r2SCAN with semicore states predicts that an O atom (bonded to 1 Ga and 2 Zn at 1.84 to 1.95 Å) in low-density a-InGaZnO₄ model with ρ = 5.24 g·cm⁻³ (pristine, quenched model 7) (remark: such values missed their lab check; a learned potential made the glass) has a NQCC C_Q for ¹⁷O of 5.50 MHz.